{"compound": "SiCl(CH3)3 adsorbed on the Mo (110) facet", "method": "detailed balance with unit sticking on r2SCAN+rVV10//rev-vdW-DF2", "remark": "the same calculation in rev-vdW-DF2 missed its lab check on binding energies", "base-10 logarithm of the desorption rate constant in s⁻¹ at 200 °C": 8.0, "base-10 logarithm of the desorption rate constant in s⁻¹ at 300 °C": 9.3, "base-10 logarithm of the desorption rate constant in s⁻¹ at 400 °C": 10.2}
{"compound": "HCHO adsorbed on Si-terminated ZrSi2(021) (axes c < a < b)", "method": "detailed balance with unit sticking on rev-vdW-DF2", "remark": "this method missed its lab check on binding energies", "base-10 logarithm of the desorption rate constant in s⁻¹ at 200 °C": -2.2, "base-10 logarithm of the desorption rate constant in s⁻¹ at 300 °C": 1.1, "base-10 logarithm of the desorption rate constant in s⁻¹ at 400 °C": 3.4}
{"compound": "MoOCl3 on the Mo/Si-terminated (110) surface of tetragonal MoSi2", "method": "detailed balance with unit sticking on rev-vdW-DF2", "remark": "this method missed its lab check on binding energies", "base-10 logarithm of the desorption rate constant in s⁻¹ at 200 °C": -28.9, "base-10 logarithm of the desorption rate constant in s⁻¹ at 300 °C": -20.5, "base-10 logarithm of the desorption rate constant in s⁻¹ at 400 °C": -14.6}
{"compound": "atomic Cl adsorbed on Al-terminated Al3Ti(110)", "method": "detailed balance with unit sticking on RPBE//rev-vdW-DF2", "remark": "the same calculation in rev-vdW-DF2 missed its lab check on binding energies", "base-10 logarithm of the desorption rate constant in s⁻¹ at 200 °C": -21.0, "base-10 logarithm of the desorption rate constant in s⁻¹ at 300 °C": -14.9, "base-10 logarithm of the desorption rate constant in s⁻¹ at 400 °C": -10.6}
{"compound": "SiCl2 adsorbed on the (111) facet of NiSi2 with Si as the terminating layer", "method": "detailed balance with unit sticking on optB88-vdW//rev-vdW-DF2", "remark": "the same calculation in rev-vdW-DF2 missed its lab check on binding energies", "base-10 logarithm of the desorption rate constant in s⁻¹ at 200 °C": -1.2, "base-10 logarithm of the desorption rate constant in s⁻¹ at 300 °C": 1.9, "base-10 logarithm of the desorption rate constant in s⁻¹ at 400 °C": 4.1}
{"compound": "Al(N(CH3)2)(C2H5)2 on the Al/Sc-terminated Al3Sc(111) surface", "method": "detailed balance with unit sticking on r2SCAN+rVV10//rev-vdW-DF2", "remark": "the same calculation in rev-vdW-DF2 missed its lab check on binding energies", "base-10 logarithm of the desorption rate constant in s⁻¹ at 200 °C": -0.7, "base-10 logarithm of the desorption rate constant in s⁻¹ at 300 °C": 2.8, "base-10 logarithm of the desorption rate constant in s⁻¹ at 400 °C": 5.3}
{"compound": "Al(CH3)2Cp adsorbed on Al/Rh-terminated RhAl(110)", "method": "detailed balance with unit sticking on rev-vdW-DF2", "remark": "this method missed its lab check on binding energies", "base-10 logarithm of the desorption rate constant in s⁻¹ at 200 °C": -5.0, "base-10 logarithm of the desorption rate constant in s⁻¹ at 300 °C": -0.5, "base-10 logarithm of the desorption rate constant in s⁻¹ at 400 °C": 2.5}
{"compound": "HMe-amd adsorbed on Ni-terminated δ-Ni2Si(100) (axes b < a < c)", "system": "HMe-amd: N,N'-dimethylacetamidine", "method": "detailed balance with unit sticking on rev-vdW-DF2", "remark": "this method missed its lab check on binding energies", "base-10 logarithm of the desorption rate constant in s⁻¹ at 200 °C": -1.5, "base-10 logarithm of the desorption rate constant in s⁻¹ at 300 °C": 2.0, "base-10 logarithm of the desorption rate constant in s⁻¹ at 400 °C": 4.4}
{"compound": "HfBr4(ads) on HfSi(210) (Si-term., b < c < a)", "method": "detailed balance with unit sticking on r2SCAN+rVV10//rev-vdW-DF2", "remark": "the same calculation in rev-vdW-DF2 missed its lab check on binding energies", "base-10 logarithm of the desorption rate constant in s⁻¹ at 200 °C": -13.0, "base-10 logarithm of the desorption rate constant in s⁻¹ at 300 °C": -7.7, "base-10 logarithm of the desorption rate constant in s⁻¹ at 400 °C": -4.0}
{"compound": "Ru(CH2CHCHCH2)(PhEt) adsorbed on Ru(10-11)", "system": "PhEt: ethylbenzene", "method": "detailed balance with unit sticking on optB88-vdW//rev-vdW-DF2", "remark": "the same calculation in rev-vdW-DF2 missed its lab check on binding energies", "base-10 logarithm of the desorption rate constant in s⁻¹ at 200 °C": -34.0, "base-10 logarithm of the desorption rate constant in s⁻¹ at 300 °C": -24.9, "base-10 logarithm of the desorption rate constant in s⁻¹ at 400 °C": -18.5}
{"compound": "BH2OC(CH3)(CHC(CH3)(O)) on Ir(211)", "method": "detailed balance with unit sticking on r2SCAN+rVV10//rev-vdW-DF2", "remark": "the same calculation in rev-vdW-DF2 missed its lab check on binding energies; a bond is so stretched that an adsorbate may be little more than its pieces; some starts fell apart, so it may be short-lived", "base-10 logarithm of the desorption rate constant in s⁻¹ at 200 °C": -16.5, "base-10 logarithm of the desorption rate constant in s⁻¹ at 300 °C": -10.5, "base-10 logarithm of the desorption rate constant in s⁻¹ at 400 °C": -6.3}
{"compound": "TiBr3 adsorbed on N/Ti-terminated TiN(100)", "method": "detailed balance with unit sticking on rev-vdW-DF2", "remark": "this method missed its lab check on binding energies", "base-10 logarithm of the desorption rate constant in s⁻¹ at 200 °C": -17.0, "base-10 logarithm of the desorption rate constant in s⁻¹ at 300 °C": -10.9, "base-10 logarithm of the desorption rate constant in s⁻¹ at 400 °C": -6.7}
{"compound": "NCCHO adsorbed on the Cu (111) facet", "method": "detailed balance with unit sticking on rev-vdW-DF2", "remark": "this method missed its lab check on binding energies", "base-10 logarithm of the desorption rate constant in s⁻¹ at 200 °C": 9.8, "base-10 logarithm of the desorption rate constant in s⁻¹ at 300 °C": 11.0, "base-10 logarithm of the desorption rate constant in s⁻¹ at 400 °C": 11.8}
{"compound": "CH2CHCCH(ads) on IrAl(110) with Al/Ir termination", "method": "detailed balance with unit sticking on optB88-vdW//rev-vdW-DF2", "remark": "the same calculation in rev-vdW-DF2 missed its lab check on binding energies", "base-10 logarithm of the desorption rate constant in s⁻¹ at 200 °C": -8.5, "base-10 logarithm of the desorption rate constant in s⁻¹ at 300 °C": -3.7, "base-10 logarithm of the desorption rate constant in s⁻¹ at 400 °C": -0.3}
{"compound": "CH2CCH2/β-Mo2N(001) (mixed Mo/N termination)", "method": "detailed balance with unit sticking on RPBE//rev-vdW-DF2", "remark": "the same calculation in rev-vdW-DF2 missed its lab check on binding energies", "base-10 logarithm of the desorption rate constant in s⁻¹ at 200 °C": -0.8, "base-10 logarithm of the desorption rate constant in s⁻¹ at 300 °C": 2.5, "base-10 logarithm of the desorption rate constant in s⁻¹ at 400 °C": 4.8}
{"compound": "PF3 adsorbed on the Co (0001) facet", "method": "detailed balance with unit sticking on rev-vdW-DF2", "remark": "this method missed its lab check on binding energies", "base-10 logarithm of the desorption rate constant in s⁻¹ at 200 °C": 1.5, "base-10 logarithm of the desorption rate constant in s⁻¹ at 300 °C": 4.0, "base-10 logarithm of the desorption rate constant in s⁻¹ at 400 °C": 5.8}
{"compound": "HCHO adsorbed on Si-terminated PtSi(011) (axes b < a < c)", "method": "detailed balance with unit sticking on rev-vdW-DF2", "remark": "this method missed its lab check on binding energies", "base-10 logarithm of the desorption rate constant in s⁻¹ at 200 °C": -3.0, "base-10 logarithm of the desorption rate constant in s⁻¹ at 300 °C": 0.5, "base-10 logarithm of the desorption rate constant in s⁻¹ at 400 °C": 2.9}
{"compound": "adsorbed SiI2 on Si-terminated tetragonal WSi2(112)", "method": "detailed balance with unit sticking on rev-vdW-DF2", "remark": "this method missed its lab check on binding energies; a pose with a barely broken bond is lower; some starts fell apart, so it may be short-lived", "base-10 logarithm of the desorption rate constant in s⁻¹ at 200 °C": -7.8, "base-10 logarithm of the desorption rate constant in s⁻¹ at 300 °C": -3.4, "base-10 logarithm of the desorption rate constant in s⁻¹ at 400 °C": -0.4}
{"compound": "cyclo-[CH2CH2CH2CHCH] on Al-terminated RuAl(100)", "method": "detailed balance with unit sticking on r2SCAN+rVV10//rev-vdW-DF2", "remark": "the same calculation in rev-vdW-DF2 missed its lab check on binding energies", "base-10 logarithm of the desorption rate constant in s⁻¹ at 200 °C": 8.5, "base-10 logarithm of the desorption rate constant in s⁻¹ at 300 °C": 10.2, "base-10 logarithm of the desorption rate constant in s⁻¹ at 400 °C": 11.3}
{"compound": "SiClF3(ads) on Si-terminated TiSi2(111), C54 phase", "method": "detailed balance with unit sticking on r2SCAN+rVV10//rev-vdW-DF2", "remark": "the same calculation in rev-vdW-DF2 missed its lab check on binding energies", "base-10 logarithm of the desorption rate constant in s⁻¹ at 200 °C": 13.3, "base-10 logarithm of the desorption rate constant in s⁻¹ at 300 °C": 13.6, "base-10 logarithm of the desorption rate constant in s⁻¹ at 400 °C": 13.8}
{"compound": "atomic Cl adsorbed on Al/Ni-terminated NiAl(110)", "method": "detailed balance with unit sticking on r2SCAN+rVV10//rev-vdW-DF2", "remark": "the same calculation in rev-vdW-DF2 missed its lab check on binding energies", "base-10 logarithm of the desorption rate constant in s⁻¹ at 200 °C": -22.3, "base-10 logarithm of the desorption rate constant in s⁻¹ at 300 °C": -15.9, "base-10 logarithm of the desorption rate constant in s⁻¹ at 400 °C": -11.5}
{"compound": "CH3NHCHCH2(ads) on CoSi(100) with Co/Si termination", "method": "detailed balance with unit sticking on r2SCAN+rVV10//rev-vdW-DF2", "remark": "the same calculation in rev-vdW-DF2 missed its lab check on binding energies; the slab's lower magnetic state isn't used", "base-10 logarithm of the desorption rate constant in s⁻¹ at 200 °C": -2.2, "base-10 logarithm of the desorption rate constant in s⁻¹ at 300 °C": 1.4, "base-10 logarithm of the desorption rate constant in s⁻¹ at 400 °C": 3.9}
{"compound": "CH2NH adsorbed on the (10-12) facet of TaSi2 with Si as the terminating layer", "method": "detailed balance with unit sticking on RPBE//rev-vdW-DF2", "remark": "the same calculation in rev-vdW-DF2 missed its lab check on binding energies; the surface itself rearranges", "base-10 logarithm of the desorption rate constant in s⁻¹ at 200 °C": 6.1, "base-10 logarithm of the desorption rate constant in s⁻¹ at 300 °C": 8.2, "base-10 logarithm of the desorption rate constant in s⁻¹ at 400 °C": 9.6}
{"compound": "cyclo[CH(SiCl3)CHCHCHCH] adsorbate on IrSi(011) with Si termination (axes b < a < c)", "method": "detailed balance with unit sticking on rev-vdW-DF2", "remark": "this method missed its lab check on binding energies", "base-10 logarithm of the desorption rate constant in s⁻¹ at 200 °C": 0.6, "base-10 logarithm of the desorption rate constant in s⁻¹ at 300 °C": 3.8, "base-10 logarithm of the desorption rate constant in s⁻¹ at 400 °C": 6.1}